First-principles data

According to TASK on r2SCAN geometries, SiGe (F-43m) with Bi replacing 1.56% of the Si atoms (3.7×10²⁰ cm⁻³) (chemically ordered alloy, periodic neutral impurities, r2SCAN lattice of the undoped host, spin-orbit coupling neglected) (remark: not checked against measurements) has a conduction valley offset ΔEL from the band edge (undoped host) of 0.541 eV and a Δ(EL − Ec) of the L conduction valley on doping of 0.002 eV. At the r²SCAN level, SiGe (F-43m) with B replacing 3.7% of the Ge atoms (8.7×10²⁰ cm⁻³) (chemically ordered alloy, periodic neutral impurities, r2SCAN lattice of the undoped host, spin-orbit coupling neglected) (remark: not checked against measurements) shows a conduction valley offset ΔEL from the band edge (undoped host) of 0.421 eV and a Δ(EL − Ec) of the L conduction valley on doping of -0.020 eV. According to r²SCAN, SiGe (F-43m) with Sn replacing 0.926% of the Ge atoms (2.2×10²⁰ cm⁻³) (chemically ordered alloy, periodic neutral impurities, r2SCAN lattice of the undoped host, spin-orbit coupling neglected) (remark: not checked against measurements) has a conduction valley offset ΔEL from the band edge (undoped host) of 0.421 eV and a Δ(EL − Ec) of the L conduction valley on doping of 0.000 eV. According to r²SCAN, GaAs (F-43m) with Ge replacing 3.7% of the Ga atoms (8.1×10²⁰ cm⁻³) (regularly spaced neutral dopants, constrained to the pristine r2SCAN cell, no SO coupling) (remark: not checked against measurements; its carriers are neither clearly free nor bound) has a conduction valley offset ΔEL from the band edge (undoped host) of 0.410 eV. According to HSE06 on r2SCAN geometries, SiGe (F-43m) with Sb replacing 3.12% of the Si atoms (7.3×10²⁰ cm⁻³) (chemically ordered alloy, periodic neutral impurities, r2SCAN lattice of the undoped host, spin-orbit coupling neglected) (remark: not checked against measurements) has a conduction valley offset ΔEL from the band edge (undoped host) of 0.427 eV and a Δ(EL − Ec) of the L conduction valley on doping of 0.012 eV. At the HSE06 on r2SCAN geometries level, SiGe (F-43m) with In on 3.7% of the Si sites (8.7×10²⁰ cm⁻³) (ordered alloy, periodic array of neutral dopants, at the undoped r2SCAN lattice, no spin-orbit coupling) (remark: not checked against measurements) shows a conduction valley offset ΔEL from the band edge (undoped host) of 0.430 eV and a Δ(EL − Ec) of the L conduction valley on doping of 0.009 eV. According to TASK on r2SCAN geometries, GaAs (F-43m) with Sn replacing 3.12% of the Ga atoms (6.9×10²⁰ cm⁻³) (regularly spaced neutral dopants, constrained to the pristine r2SCAN cell, no SO coupling) (remark: not checked against measurements) has a conduction valley offset ΔEL from the band edge (undoped host) of 0.337 eV and a Δ(EL − Ec) of the L conduction valley on doping of 0.041 eV. According to HSE06 on r2SCAN geometries, SiGe (F-43m) with B on 3.12% of the Ge sites (7.3×10²⁰ cm⁻³) (ordered alloy, periodic array of neutral dopants, at the undoped r2SCAN lattice, no spin-orbit coupling) (remark: not checked against measurements) has a conduction valley offset ΔEL from the band edge (undoped host) of 0.427 eV and a Δ(EL − Ec) of the L conduction valley on doping of -0.013 eV. According to LAK on r2SCAN geometries, crystalline GaAs (F-43m) containing 6.25 Ge_As impurities per hundred As sites (1.4×10²¹ cm⁻³) (regularly spaced neutral dopants, constrained to the pristine r2SCAN cell, no SO coupling) (remark: not checked against measurements) has a conduction valley offset ΔEL from the band edge (undoped host) of 0.276 eV and a Δ(EL − Ec) of the L conduction valley on doping of -0.034 eV. According to TASK on r2SCAN geometries, SiGe (F-43m) with Sb on 6.25% of the Ge sites (1.5×10²¹ cm⁻³) (ordered alloy, periodic array of neutral dopants, at the undoped r2SCAN lattice, no spin-orbit coupling) (remark: not checked against measurements) has a conduction valley offset ΔEL from the band edge (undoped host) of 0.541 eV and a Δ(EL − Ec) of the L conduction valley on doping of 0.040 eV. At the TASK on r2SCAN geometries level, GaAs (F-43m) with Se replacing 3.12% of the As atoms (6.9×10²⁰ cm⁻³) (regularly spaced neutral dopants, constrained to the pristine r2SCAN cell, no SO coupling) (remark: not checked against measurements) shows a conduction valley offset ΔEL from the band edge (undoped host) of 0.337 eV and a Δ(EL − Ec) of the L conduction valley on doping of 0.050 eV. At the r²SCAN level, GaAs (F-43m) with Te on 1.56% of the As sites (3.4×10²⁰ cm⁻³) (periodic array of neutral dopants, at the undoped r2SCAN lattice, no spin-orbit coupling) (remark: not checked against measurements) shows a conduction valley offset ΔEL from the band edge (undoped host) of 0.410 eV and a Δ(EL − Ec) of the L conduction valley on doping of -0.012 eV. At the HSE06 on r2SCAN geometries level, SiGe (F-43m) with Ga replacing 3.7% of the Si atoms (8.7×10²⁰ cm⁻³) (chemically ordered alloy, periodic neutral impurities, r2SCAN lattice of the undoped host, spin-orbit coupling neglected) (remark: not checked against measurements) shows a conduction valley offset ΔEL from the band edge (undoped host) of 0.430 eV and a Δ(EL − Ec) of the L conduction valley on doping of 0.003 eV. According to r²SCAN, SiGe (F-43m) with N replacing 3.7% of the Ge atoms (8.7×10²⁰ cm⁻³) (ordered alloy, neutral dopants in a periodic supercell, undoped r2SCAN lattice parameters, 3m site symmetry, without SOC) (remark: not checked against measurements; another form is close in energy, and other methods may prefer it) has a conduction valley offset ΔEL from the band edge (undoped host) of 0.421 eV and a Δ(EL − Ec) of the L conduction valley on doping of 0.120 eV. At the TASK on r2SCAN geometries level, SiGe (F-43m) with B replacing 1.56% of the Si atoms (3.7×10²⁰ cm⁻³) (chemically ordered alloy, periodic neutral impurities, r2SCAN lattice of the undoped host, spin-orbit coupling neglected) (remark: not checked against measurements) shows a conduction valley offset ΔEL from the band edge (undoped host) of 0.541 eV and a Δ(EL − Ec) of the L conduction valley on doping of -0.020 eV. According to r²SCAN, SiGe (F-43m) with Sn on 1.56% of the Si sites (3.7×10²⁰ cm⁻³) (ordered alloy, periodic array of neutral dopants, at the undoped r2SCAN lattice, no spin-orbit coupling) (remark: not checked against measurements) has a conduction valley offset ΔEL from the band edge (undoped host) of 0.421 eV and a Δ(EL − Ec) of the L conduction valley on doping of -0.003 eV. At the LAK on r2SCAN geometries level, crystalline GaAs (F-43m) containing 6.25 Bi_As impurities per hundred As sites (1.4×10²¹ cm⁻³) (regularly spaced neutral dopants, constrained to the pristine r2SCAN cell, no SO coupling) (remark: not checked against measurements) shows a conduction valley offset ΔEL from the band edge (undoped host) of 0.276 eV and a Δ(EL − Ec) of the L conduction valley on doping of -0.010 eV. At the LAK on r2SCAN geometries level, GaAs (F-43m) with Be replacing 3.7% of the Ga atoms (8.1×10²⁰ cm⁻³) (regularly spaced neutral dopants, constrained to the pristine r2SCAN cell, no SO coupling) (remark: not checked against measurements) shows a conduction valley offset ΔEL from the band edge (undoped host) of 0.272 eV and a Δ(EL − Ec) of the L conduction valley on doping of -0.007 eV. According to HSE06 on r2SCAN geometries, SiGe (F-43m) with Al replacing 3.7% of the Ge atoms (8.7×10²⁰ cm⁻³) (chemically ordered alloy, periodic neutral impurities, r2SCAN lattice of the undoped host, spin-orbit coupling neglected) (remark: not checked against measurements) has a conduction valley offset ΔEL from the band edge (undoped host) of 0.430 eV and a Δ(EL − Ec) of the L conduction valley on doping of 0.015 eV. At the TASK on r2SCAN geometries level, SiGe (F-43m) with Tl replacing 3.12% of the Ge atoms (7.3×10²⁰ cm⁻³) (chemically ordered alloy, periodic neutral impurities, r2SCAN lattice of the undoped host, spin-orbit coupling neglected) (remark: not checked against measurements) shows a conduction valley offset ΔEL from the band edge (undoped host) of 0.541 eV and a Δ(EL − Ec) of the L conduction valley on doping of 0.009 eV. At the HSE06 on r2SCAN geometries level, SiGe (F-43m) with In replacing 3.12% of the Si atoms (7.3×10²⁰ cm⁻³) (chemically ordered alloy, periodic neutral impurities, r2SCAN lattice of the undoped host, spin-orbit coupling neglected) (remark: not checked against measurements) shows a conduction valley offset ΔEL from the band edge (undoped host) of 0.427 eV and a Δ(EL − Ec) of the L conduction valley on doping of 0.022 eV. According to TASK on r2SCAN geometries, SiGe (F-43m) with Bi on 0.926% of the Ge sites (2.2×10²⁰ cm⁻³) (ordered alloy, periodic array of neutral dopants, at the undoped r2SCAN lattice, no spin-orbit coupling) (remark: not checked against measurements) has a conduction valley offset ΔEL from the band edge (undoped host) of 0.541 eV and a Δ(EL − Ec) of the L conduction valley on doping of 0.013 eV. According to LAK on r2SCAN geometries, SiGe (F-43m) with B on 3.7% of the Si sites (8.7×10²⁰ cm⁻³) (ordered alloy, periodic array of neutral dopants, at the undoped r2SCAN lattice, no spin-orbit coupling) (remark: not checked against measurements) has a conduction valley offset ΔEL from the band edge (undoped host) of 0.451 eV and a Δ(EL − Ec) of the L conduction valley on doping of -0.035 eV. At the HSE06 on r2SCAN geometries level, SiGe (F-43m) with C replacing 3.12% of the Ge atoms (7.3×10²⁰ cm⁻³) (chemically ordered alloy, periodic neutral impurities, r2SCAN lattice of the undoped host, spin-orbit coupling neglected) (remark: not checked against measurements) shows a conduction valley offset ΔEL from the band edge (undoped host) of 0.427 eV and a Δ(EL − Ec) of the L conduction valley on doping of -0.031 eV. At the TASK on r2SCAN geometries level, GaAs (F-43m) with S replacing 1.56% of the As atoms (3.4×10²⁰ cm⁻³) (regularly spaced neutral dopants, constrained to the pristine r2SCAN cell, no SO coupling) (remark: not checked against measurements) shows a conduction valley offset ΔEL from the band edge (undoped host) of 0.338 eV and a Δ(EL − Ec) of the L conduction valley on doping of 0.062 eV. According to HSE06 on r2SCAN geometries, SiGe (F-43m) with Ga replacing 3.12% of the Ge atoms (7.3×10²⁰ cm⁻³) (chemically ordered alloy, periodic neutral impurities, r2SCAN lattice of the undoped host, spin-orbit coupling neglected) (remark: not checked against measurements) has a conduction valley offset ΔEL from the band edge (undoped host) of 0.427 eV and a Δ(EL − Ec) of the L conduction valley on doping of 0.014 eV. At the TASK on r2SCAN geometries level, crystalline SiGe (F-43m) containing 6.25 Al_Ge impurities per hundred Ge sites (1.5×10²¹ cm⁻³) (chemically ordered alloy, periodic neutral impurities, r2SCAN lattice of the undoped host, spin-orbit coupling neglected) (remark: not checked against measurements) shows a conduction valley offset ΔEL from the band edge (undoped host) of 0.541 eV. According to LAK on r2SCAN geometries, SiGe (F-43m) with Bi replacing 1.56% of the Ge atoms (3.7×10²⁰ cm⁻³) (chemically ordered alloy, periodic neutral impurities, r2SCAN lattice of the undoped host, spin-orbit coupling neglected) (remark: not checked against measurements) has a conduction valley offset ΔEL from the band edge (undoped host) of 0.451 eV and a Δ(EL − Ec) of the L conduction valley on doping of 0.000 eV. According to r²SCAN, SiGe (F-43m) with Al on 1.56% of the Ge sites (3.7×10²⁰ cm⁻³) (ordered alloy, periodic array of neutral dopants, at the undoped r2SCAN lattice, no spin-orbit coupling) (remark: not checked against measurements) has a conduction valley offset ΔEL from the band edge (undoped host) of 0.421 eV and a Δ(EL − Ec) of the L conduction valley on doping of 0.002 eV. At the TASK on r2SCAN geometries level, SiGe (F-43m) with Ga on 3.7% of the Ge sites (8.7×10²⁰ cm⁻³) (ordered alloy, periodic array of neutral dopants, at the undoped r2SCAN lattice, no spin-orbit coupling) (remark: not checked against measurements) shows a conduction valley offset ΔEL from the band edge (undoped host) of 0.541 eV and a Δ(EL − Ec) of the L conduction valley on doping of 0.006 eV. According to LAK on r2SCAN geometries, GaAs (F-43m) with Cd replacing 3.12% of the Ga atoms (6.9×10²⁰ cm⁻³) (regularly spaced neutral dopants, constrained to the pristine r2SCAN cell, no SO coupling) (remark: not checked against measurements) has a conduction valley offset ΔEL from the band edge (undoped host) of 0.269 eV and a Δ(EL − Ec) of the L conduction valley on doping of 0.021 eV. According to LAK on r2SCAN geometries, GaAs (F-43m) with N replacing 3.12% of the As atoms (6.9×10²⁰ cm⁻³) (regularly spaced neutral dopants, constrained to the pristine r2SCAN cell, no SO coupling) (remark: not checked against measurements) has a conduction valley offset ΔEL from the band edge (undoped host) of 0.269 eV.